We ran PBE0-D3(BJ) on r2SCAN+rVV10 geometries on the reaction Si-O + HBr → Si-Br + H-O of one molecule with one Si-O bond in amorphous-phase MgSiO₃ (arithmetic mean across 3 typical bonds) (remark: the same calculation in r2SCAN+rVV10 missed its lab check on reaction energies; a learned potential made the glass; the search is unsure in glasses with a metal; many such bonds gave no path; at some sites the attacked bond doesn't fully break; at some sites it includes a lasting rearrangement of the glass) and found that its energy of the product minus that of the free molecule plus the empty glass is 1.13 eV.
We ran r2SCAN+rVV10 on zinc blende ZnO with Na on 25% of the cation sites and Sc on 25% of the cation sites (stress-free, one quasi-random Zn24Na12Sc12O48 cell) and found that its ECN of Zn is 3.8, its average bond distance of Zn to its bonded neighbors is 1.968 Å, its ECN of Sc is 3.9, its average bond distance of Sc to its bonded neighbors is 1.985 Å, its ECN of Na is 3.9 and its average bond distance of Na to its bonded neighbors is 2.223 Å.
When P substituting for Cu at the coincidence interface of Al-terminated θ-CuAl2(001) with Ta-terminated WC-type TaN(0001) (one solute atom per 1.08 nm², matched at 3:15 surface cells, rotated by 15°, TaN strained by 0.1% and -3.7%) is calculated with r2SCAN (remark: not checked against measurements; an idealized interface, with no sites tried inside the TaN), the solute binding energy at the most stable site relative to a substitutional site in bulk CuAl₂, negative if bound is -0.90 eV.
When an O atom (bonded to 2 In and 2 Zn; 2.90 Å from the defect) at interstitial H (charge +1; as a hydroxyl; nearest metals Zn at 2.5 Å, Zn at 2.5 Å, Zn at 2.5 Å, In at 2.7 Å and In at 2.8 Å) in amorphous indium zinc oxide with an atomic In:Zn ratio of 1:1 is calculated with r2SCAN (remark: not checked against measurements; a learned potential made the glass; includes a lasting rearrangement of the glass; without the cell's charged background, about 0.2 eV higher per unit of positive charge; with the core hole its sign may differ), the initial-state ΔBE(O 1s) vs. the O mean in the defect-free film is 0.46 eV and the O 1s binding energy shift in the initial-state approximation, relative to the same atom without the defect is 0.27 eV.
We ran ωB97X-D3(BJ) on the transition state of the gas-phase oxidative addition Ru(PhEt) + H2S → RuH(PhEt)(SH) (triplet path; PhEt: ethylbenzene) and found that its imaginary frequency magnitude is 463 cm⁻¹, its net Hirshfeld charge on the first reactant moiety is -0.08 e and its total spin population on the atoms of the first reactant is 1.85.
When a C atom (in a molecule with no bond to the surface; bonded to 3 H and C; one of 3 alike) of intact adsorbed PEt3 on α-cristobalite SiO2(101) with 4.9 single silanols per nm² (coverage 0.61 per nm²) is calculated with PBEsol ΔSCF on r2SCAN+rVV10 geometries (remark: its lab check passed, but had no case like this), the C 1s binding energy (referenced to the vacuum level of the adsorbate-free surface, calibrated to one measured line) is 290.31 eV.
When a Zn atom (neighbours O at 1.88, 1.92, 1.99 and 2.04 Å; nearest metal Zn at 2.94 Å; 2.89 Å from the defect) at an O vacancy (charge +2; the missing O was bonded to 1 Ga and 3 Zn; nearest metals Zn at 2.5 Å, Zn at 2.7 Å, Zn at 2.8 Å, Zn at 2.9 Å and Ga at 3.0 Å) in amorphous gallium zinc oxide with an atomic Ga:Zn ratio of 1:2 is calculated with LAK on r2SCAN geometries (remark: such values missed their lab check; a learned potential made the glass; includes a lasting rearrangement of the glass), the electric quadrupole interaction constant C_Q(⁶⁷Zn) is -21.5 MHz and the quadrupolar asymmetry parameter η_Q is 0.56.
We ran r2SCAN on N_O–Sr_Hf in HfO₂ (Pca2₁, no. 29) (defect charge +1, O site with CN = 3, C1 point symmetry) (remark: the structure may be metastable in r2SCAN) and found that its mean separation of the defect's nitrogen atom from 2 neighbouring oxygen atoms is 1.472 Å and its net spin magnetic moment is 0 μ_B.
We ran transition-state theory with Eckart tunneling on CCSD(T)//ωB97X-D3(BJ) on the protonolysis reaction SiH₂I₂(g) + HN(CH₃)₂(g) → SiHI₂N(CH₃)₂(g) + H₂(g) (remark: the same calculation in ωB97M-V missed its lab check on rates; its basis overbinds saddles with such heavy atoms, so the barrier is probably too low) and found that its log10 k_HPL at 100 °C (k in cm³/molecule/s) is -30.5, its log10 k_HPL at 200 °C (k in cm³/molecule/s) is -27.4, its log10 k_HPL at 300 °C (k in cm³/molecule/s) is -25.2 and its log10 k_HPL at 400 °C (k in cm³/molecule/s) is -23.6.
When heavily doped Si (Fd-3m) with Mg substituting for 0.781% of the host atoms (3.9×10²⁰ cm⁻³) (neutral dopants on a regular lattice, r2SCAN cell of the dopant-free crystal, SOC off) is calculated with r2SCAN (remark: not checked against measurements; its carriers are neither clearly free nor bound), the ΔE_C on doping (host-core aligned) is 0.032 eV, the remaining spectral weight at the bottom of the conduction band is 98 %, the percentage contribution of magnesium to the conduction band minimum (CBM) is 0.2 % and the minority-spin CBM minus majority-spin CBM is 0.010 eV.
When a Si atom (in SiH3; bonded to 3 H, and to Cl of the surface) of reacted Si2H6 (split into ClH3Si (with Cl from the slab, with no bond to the surface) and SiH3 (on Ge)) on dimerized (100) surface of Si₀.₅Ge₀.₅ with (2×1) periodicity and one chlorine atom adsorbed on each dimer atom (adsorbed at an areal density of 0.82/nm²) is calculated with r2SCAN+rVV10 (remark: one random arrangement of the alloy; other products may be lower), the shortest Si-H bond distance is 1.47 Å, the maximum bond distance r_max(Si–H) is 1.48 Å, the Si–Cl(surf) bond length is 2.06 Å and the height h above the top non-H atom of the adsorbate-free slab is 2.3 Å.
When a surface Ru atom (bonded to O and 9 Ru, and to 2 C and Cr of the adsorbate; 0.9 Å below the adsorbate-free surface's top heavy atom; one of 3 alike) beside intact adsorbed Cr(CO)6 on Ru(0001), with a quarter layer of O in hcp hollows (2×2) (coverage 0.99 per nm²) is calculated with r2SCAN+rVV10 (remark: at best metastable, as a reacted form is lower), the Ru–O bond length is 2.04 Å, the minimum Ru–Ru bond length is 2.69 Å, the maximum Ru–Ru bond length is 2.81 Å, the surface–adsorbate Ru–C bond length is 2.21 Å and the surface–adsorbate Ru–Cr bond length is 2.73 Å.
We ran r2SCAN molecular dynamics on the recoil ejection of O from the surface of fluorinated bixbyite Y2O3(111), with 9.3 F per nm² (O atom 0.35 Å below the topmost atom, with 3 O-Y bonds to the surface, recoil along the outward surface normal, 1.94 nm² cell, 0 K) (remark: not checked against measurements; from the kinematics of one elastic head-on hit from behind, so not a sputtering threshold) and found that its minimum He projectile energy E_min for the threshold recoil is 16.5 eV, its minimum Ne projectile energy E_min for the threshold recoil is 10.7 eV, its minimum Ar projectile energy E_min for the threshold recoil is 13.0 eV, its minimum Kr projectile energy E_min for the threshold recoil is 19.7 eV, its minimum Xe projectile energy E_min for the threshold recoil is 27.3 eV and its lowest primary electron energy able to impart the threshold recoil is 72.1 keV.
We ran r2SCAN+rVV10 on an individual Ir adatom at the Al(111) B-step with triangular microfacets (remark: the adatom is metastable, as it's lower once it enters or rearranges the surface) and found that its distance to the nearest Al atom at the step's foot is 2.30 Å and its absolute Hirshfeld spin moment at the foot of the step is 0.00 μ_B.
We ran PBEsol ΔSCF on r2SCAN geometries on Hf_Al–N_O in sapphire (Al₂O₃) (charge 0, atom: Hf with 5 O at 1.98 to 2.15 Å and 1 N at 2.01 Å, part of the defect) (remark: such values missed their lab check, which had only other elements; the frozen core may make Hf's shifts 10 to 20% too large) and found that its Hf 4f core-level shift with respect to Hf_Al in the +1 charge state is -1.19 eV.
We ran PBE0-D3(BJ)//ωB97X-D3(BJ) on the oxidative addition reaction RhCl₃ + H₂O → RhH(OH)Cl₃ in the gas phase (remark: the same calculation in ωB97M-V missed its lab check on transition metals' reaction enthalpies; a ground state's spin is unsure; a species has a lower, rearranged form) and found that its ΔH_rxn at 298 K is 83.3 kJ/mol.